Computed values

Within PBEsol at r2SCAN's lattice, carbon replacing oxygen next to carbon replacing silicon (C_O–C_Si) in alpha-quartz silica in P3_221 (C1 geometry, q = +2) is found to have an average distance between one of the two defect C atoms and 2 neighboring O atoms of 1.262 Å and a shortest C–O bond length at the defect of 1.257 Å. Within CCSD(T)//ωB97X-D3(BJ), the gas-phase dissociative ionization e⁻ + AlMe(iBu) → Al(iBu)⁺ + CH3 + 2 e⁻ (remark: not checked against measurements) is found to have a 0 K thermochemical threshold energy of 9.20 eV.